formula, case, theory, remark, result
α-quartz SiO2(0001) with 9.7 F per nm², "etch step (*O)SiF3 + CH3F(g) → *OCH3 + SiF4(g) (CH3F breaking the last Si-O back bond; once the site has reacted with 1 HF), 1.44 nm² cell", HSE06-D3(BJ)//r²SCAN+rVV10 with a ωB97M-V cluster correction, not checked against measurements, reactant adsorption energy (negative if bound) -0.21 eV
H-terminated Si(100)-(2×1) (one H per dimer atom), "etch step (*Si)2(*SiH)Si• + HCl(g) → (*Si)2(*SiH)SiCl + H(g) (the dangling bond taking Cl from HCl), A_cell = 1.18 nm²", HSE06-D3(BJ)//r²SCAN+rVV10 with a CCSD(T) cluster correction, not checked against measurements, reactant adsorption energy (negative if bound) -0.16 eV; ΣE(isolated products) − ΣE(isolated reactants) 0.32 eV; ΔE (separated reactants → adsorbed products) 0.33 eV; desorption energy of the gas-phase product -0.01 eV
"Ge(100)-(2×1), with one F on each dimer atom", "etch step (*Ge)2(*GeF)GeF + H2O(g) → (*Ge)2GeF(OH) + *GeHF (H2O breaking the Ge-Ge dimer bond), 1.28 nm² cell", rev-vdW-DF2//r²SCAN+rVV10, not checked against measurements, reactant adsorption energy (negative if bound) -0.63 eV; E_rxn (product minus isolated reactants) -0.60 eV